Relaxed structures from a DFT study of P on Si's site next to a vacancy of Si in SiC (F-43m); 3C polytype

They can include metastable forms, forms that only their symmetry keeps from distorting, and reference structures, such as a clean host or a free molecule. Many lattices were held, and may come from another functional. Learned potentials proposed many of the starting structures, and made any amorphous part.

A supercell with the defect (45 C, 1 P and 43 Si atoms, net moment 3 μB), relaxed in r2SCAN:
89
Lattice="6.535 6.535 -4.3567 -6.535 4.3567 -6.535 -6.535 4.3567 6.535" pbc="T T T"
C -1.084 9.809 -9.806
Si 0.003 8.717 -8.712
Si -2.176 10.895 -8.73
C -3.301 9.764 -7.665
C -1.089 7.626 -7.621
C 1.089 9.804 -7.625
Si -4.36 6.563 -6.54
Si -2.18 8.697 -6.53
Si 2.181 8.713 -6.535
Si -4.379 10.881 -6.541
Si 0 10.887 -6.534
C -5.446 5.459 -5.46
C -1.096 9.798 -5.455
C -3.26 11.975 -5.46
C -1.078 5.444 -5.436
C -3.263 7.621 -5.44
C 1.09 7.614 -5.441
C -5.447 14.159 -5.443
C -5.35 9.896 -5.344
Si -4.359 4.36 -4.368
Si -6.531 6.539 -4.362
Si -2.176 6.53 -4.351
Si 2.193 6.532 -4.359
Si -4.361 8.703 -4.357
Si 0 8.711 -4.36
Si -6.545 10.888 -4.358
Si -2.182 10.885 -4.359
Si -4.357 13.062 -4.362
C -1.095 3.265 -3.272
C -7.629 5.428 -3.261
C -3.277 5.442 -3.277
C -5.449 7.621 -3.265
C -1.073 7.618 -3.274
C 3.259 7.619 -3.271
C -7.637 9.817 -3.262
C -3.256 9.794 -3.258
C 1.089 9.802 -3.273
C -5.447 11.986 -3.26
C 1.128 5.405 -3.234
Si 0.007 2.208 -2.175
Si -2.179 4.349 -2.176
P 2.164 4.342 -2.163
Si -8.712 6.536 -2.184
Si -4.356 6.534 -2.179
Si 0.007 6.524 -2.155
Si -6.538 8.716 -2.182
Si -2.17 8.704 -2.173
Si 2.179 8.717 -2.179
Si -8.716 10.892 -2.16
Si -4.354 10.888 -2.182
Si 0.001 10.888 -2.181
C 1.201 3.246 -1.199
C -1.194 5.541 -1.186
C -1.078 1.104 -1.093
C -3.272 3.268 -1.09
C -5.446 5.444 -1.089
C -7.621 7.623 -1.092
C -3.274 7.628 -1.086
C 1.09 7.625 -1.09
C -9.797 9.8 -1.079
C -5.448 9.805 -1.092
C -1.084 9.8 -1.087
C -3.266 11.98 -1.09
Si 0.005 0.011 -0.005
Si -2.172 2.19 -0.01
Si -4.354 4.36 0.003
Si -6.536 6.531 -0.004
Si -2.177 6.532 0.013
Si -8.708 8.708 0.002
Si -4.357 8.717 -0.005
Si 0 8.712 0.005
Si -6.532 10.888 0.001
Si -2.167 10.901 -0.006
C -7.625 5.442 1.085
C -3.273 5.459 1.102
C -9.802 7.62 1.084
C -5.447 7.626 1.088
C -1.096 7.628 1.098
C -3.262 9.809 1.084
C -1.2 3.168 1.199
Si -2.181 4.372 2.18
Si -8.714 6.531 2.174
Si -4.373 6.535 2.182
Si -6.539 8.695 2.181
Si -2.169 8.733 2.171
C -3.277 3.271 3.276
C -5.452 5.443 3.266
C -3.288 7.669 3.29
Si -4.359 4.361 4.363

A supercell with the defect (45 C, 1 P and 43 Si atoms, net moment 3 μB), relaxed in HSE06:
89
Lattice="6.535 6.535 -4.3567 -6.535 4.3567 -6.535 -6.535 4.3567 6.535" pbc="T T T"
C -1.084 9.809 -9.806
Si 0.004 8.717 -8.712
Si -2.177 10.894 -8.73
C -3.302 9.763 -7.667
C -1.089 7.626 -7.622
C 1.089 9.804 -7.625
Si -4.36 6.563 -6.541
Si -2.181 8.697 -6.531
Si 2.181 8.712 -6.535
Si -4.376 10.883 -6.543
Si 0 10.887 -6.533
C -5.446 5.459 -5.46
C -1.096 9.799 -5.455
C -3.259 11.976 -5.461
C -1.078 5.444 -5.437
C -3.262 7.621 -5.441
C 1.09 7.614 -5.441
C -5.448 14.159 -5.443
C -5.347 9.898 -5.342
Si -4.359 4.36 -4.369
Si -6.531 6.536 -4.36
Si -2.176 6.53 -4.351
Si 2.192 6.531 -4.359
Si -4.358 8.703 -4.355
Si 0 8.711 -4.361
Si -6.545 10.89 -4.356
Si -2.182 10.885 -4.359
Si -4.357 13.062 -4.363
C -1.095 3.265 -3.272
C -7.629 5.427 -3.261
C -3.278 5.442 -3.278
C -5.449 7.621 -3.265
C -1.073 7.618 -3.274
C 3.259 7.618 -3.271
C -7.638 9.817 -3.262
C -3.255 9.794 -3.258
C 1.089 9.801 -3.274
C -5.446 11.986 -3.26
C 1.13 5.403 -3.233
Si 0.008 2.208 -2.175
Si -2.181 4.349 -2.178
P 2.165 4.342 -2.164
Si -8.711 6.537 -2.184
Si -4.356 6.534 -2.179
Si 0.008 6.525 -2.157
Si -6.538 8.717 -2.182
Si -2.169 8.704 -2.173
Si 2.179 8.717 -2.179
Si -8.717 10.892 -2.16
Si -4.353 10.888 -2.182
Si 0.001 10.888 -2.181
C 1.2 3.249 -1.199
C -1.194 5.541 -1.187
C -1.078 1.104 -1.093
C -3.272 3.268 -1.09
C -5.446 5.444 -1.089
C -7.62 7.624 -1.092
C -3.274 7.628 -1.086
C 1.09 7.625 -1.09
C -9.797 9.8 -1.079
C -5.448 9.805 -1.092
C -1.083 9.799 -1.087
C -3.266 11.98 -1.09
Si 0.005 0.011 -0.005
Si -2.175 2.187 -0.011
Si -4.354 4.36 0.003
Si -6.536 6.532 -0.004
Si -2.179 6.534 0.013
Si -8.708 8.708 0.002
Si -4.357 8.717 -0.005
Si 0.001 8.712 0.005
Si -6.532 10.888 0.001
Si -2.166 10.9 -0.006
C -7.624 5.442 1.085
C -3.274 5.46 1.102
C -9.802 7.619 1.084
C -5.447 7.626 1.088
C -1.096 7.628 1.098
C -3.262 9.809 1.083
C -1.202 3.165 1.201
Si -2.183 4.372 2.183
Si -8.714 6.531 2.174
Si -4.374 6.536 2.183
Si -6.538 8.695 2.181
Si -2.169 8.733 2.171
C -3.277 3.271 3.276
C -5.453 5.443 3.266
C -3.29 7.671 3.291
Si -4.36 4.361 4.363

A supercell with the defect (45 C, 1 P and 43 Si atoms, net moment 3 μB), relaxed in PBEsol:
89
Lattice="6.535 6.535 -4.3567 -6.535 4.3567 -6.535 -6.535 4.3567 6.535" pbc="T T T"
C -1.085 9.81 -9.805
Si 0.003 8.717 -8.713
Si -2.176 10.898 -8.729
C -3.301 9.765 -7.667
C -1.089 7.627 -7.621
C 1.088 9.804 -7.625
Si -4.358 6.561 -6.533
Si -2.181 8.699 -6.53
Si 2.18 8.713 -6.534
Si -4.384 10.878 -6.54
Si 0 10.889 -6.533
C -5.446 5.459 -5.458
C -1.097 9.8 -5.455
C -3.261 11.975 -5.462
C -1.079 5.445 -5.435
C -3.262 7.622 -5.438
C 1.088 7.615 -5.44
C -5.365 9.881 -5.358
C -5.448 14.159 -5.443
Si -4.36 4.359 -4.367
Si -6.534 6.545 -4.365
Si 2.192 6.534 -4.359
Si -4.367 8.705 -4.36
Si -0.001 8.712 -4.359
Si -6.544 10.883 -4.363
Si -2.184 10.885 -4.359
Si -4.358 13.061 -4.363
Si -2.175 6.53 -4.347
C -1.097 3.266 -3.272
C -7.629 5.431 -3.262
C -3.276 5.441 -3.275
C -5.45 7.621 -3.262
C -1.072 7.616 -3.271
C 3.26 7.622 -3.271
C -7.638 9.818 -3.261
C -3.257 9.793 -3.258
C 1.087 9.803 -3.273
C -5.448 11.985 -3.262
C 1.13 5.405 -3.232
Si 0.001 2.205 -2.177
P 2.17 4.349 -2.168
Si -2.176 4.351 -2.169
Si -8.713 6.538 -2.186
Si -4.356 6.534 -2.177
Si -6.539 8.718 -2.182
Si -2.17 8.702 -2.173
Si 2.179 8.719 -2.178
Si -8.717 10.893 -2.161
Si -4.354 10.888 -2.183
Si -0.002 10.888 -2.181
Si 0.006 6.52 -2.149
C 1.205 3.243 -1.204
C -1.177 5.524 -1.168
C -1.079 1.104 -1.092
C -3.275 3.269 -1.089
C -5.447 5.444 -1.088
C -7.622 7.625 -1.092
C -3.272 7.627 -1.084
C 1.09 7.628 -1.09
C -9.798 9.801 -1.079
C -5.449 9.805 -1.091
C -1.085 9.8 -1.087
C -3.268 11.98 -1.09
Si 0.005 0.011 -0.005
Si -2.17 2.197 -0.008
Si -4.355 4.362 0.004
Si -6.537 6.532 -0.004
Si -2.172 6.526 0.012
Si -8.708 8.708 0.004
Si -4.357 8.717 -0.004
Si -0.001 8.712 0.005
Si -6.533 10.889 0.001
Si -2.168 10.901 -0.006
C -7.626 5.443 1.085
C -3.275 5.461 1.104
C -9.804 7.619 1.084
C -5.448 7.627 1.089
C -1.097 7.628 1.099
C -3.263 9.81 1.084
C -1.186 3.183 1.185
Si -2.176 4.372 2.175
Si -8.717 6.531 2.174
Si -4.373 6.537 2.182
Si -6.539 8.697 2.182
Si -2.169 8.735 2.171
C -3.276 3.274 3.274
C -5.453 5.445 3.267
C -3.291 7.671 3.292
Si -4.36 4.362 4.363

A supercell with the defect (45 C, 1 P and 43 Si atoms, net moment 3 μB), relaxed in RPBE:
89
Lattice="6.535 6.535 -4.3567 -6.535 4.3567 -6.535 -6.535 4.3567 6.535" pbc="T T T"
C -1.084 9.81 -9.805
Si 0.003 8.716 -8.714
Si -2.176 10.898 -8.729
C -3.3 9.767 -7.664
C -1.089 7.626 -7.622
C 1.089 9.803 -7.625
Si -4.36 6.562 -6.534
Si -2.181 8.698 -6.53
Si 2.18 8.713 -6.534
Si -4.384 10.878 -6.539
Si 0 10.889 -6.534
C -5.446 5.459 -5.458
C -1.096 9.8 -5.455
C -3.262 11.974 -5.461
C -1.079 5.445 -5.436
C -3.262 7.622 -5.438
C 1.089 7.615 -5.44
C -5.368 9.877 -5.362
C -5.447 14.159 -5.444
Si -4.359 4.359 -4.366
Si -6.533 6.545 -4.365
Si 2.192 6.535 -4.359
Si -4.367 8.705 -4.361
Si -0.001 8.712 -4.359
Si -6.544 10.883 -4.364
Si -2.184 10.885 -4.359
Si -4.358 13.061 -4.363
Si -2.176 6.53 -4.348
C -1.096 3.266 -3.271
C -7.629 5.431 -3.263
C -3.275 5.441 -3.274
C -5.449 7.621 -3.263
C -1.072 7.616 -3.271
C 3.261 7.622 -3.271
C -7.638 9.817 -3.262
C -3.257 9.793 -3.26
C 1.088 9.803 -3.272
C -5.448 11.984 -3.263
C 1.127 5.407 -3.234
Si 0.002 2.207 -2.175
P 2.166 4.348 -2.165
Si -2.175 4.351 -2.169
Si -8.713 6.537 -2.186
Si -4.356 6.534 -2.178
Si -6.538 8.717 -2.182
Si -2.171 8.703 -2.173
Si 2.179 8.719 -2.178
Si -8.716 10.893 -2.161
Si -4.354 10.888 -2.183
Si -0.001 10.889 -2.181
Si 0.005 6.52 -2.149
C 1.194 3.25 -1.192
C -1.173 5.52 -1.165
C -1.079 1.104 -1.092
C -3.274 3.269 -1.089
C -5.446 5.444 -1.088
C -7.622 7.625 -1.092
C -3.272 7.626 -1.084
C 1.09 7.627 -1.09
C -9.799 9.802 -1.079
C -5.448 9.804 -1.091
C -1.085 9.8 -1.087
C -3.268 11.98 -1.09
Si 0.005 0.011 -0.005
Si -2.169 2.196 -0.008
Si -4.355 4.362 0.004
Si -6.537 6.532 -0.004
Si -2.171 6.526 0.012
Si -8.709 8.709 0.004
Si -4.357 8.716 -0.004
Si -0.001 8.712 0.005
Si -6.533 10.888 0.001
Si -2.168 10.901 -0.005
C -7.626 5.443 1.085
C -3.274 5.46 1.103
C -9.804 7.62 1.084
C -5.447 7.627 1.089
C -1.097 7.628 1.099
C -3.263 9.809 1.084
C -1.182 3.186 1.181
Si -2.176 4.371 2.175
Si -8.716 6.531 2.175
Si -4.373 6.536 2.182
Si -6.539 8.697 2.181
Si -2.169 8.734 2.171
C -3.275 3.274 3.274
C -5.453 5.446 3.268
C -3.29 7.669 3.291
Si -4.36 4.362 4.363
